First-principles data

TiWO5 [Cc] / vdW-DF / formation energy -2.7 eV atom⁻¹
In4AlSb5 [R3m] / SevenNet-l3i5 (machine-learned potential) / formation energy -0.1 eV atom⁻¹
W7Re [P-4m2] / PET-MAD-S 1.6 (machine-learned potential) / formation energy 0.1 eV atom⁻¹
Nb2BO [R-3m] / PBE / formation energy -1.2 eV atom⁻¹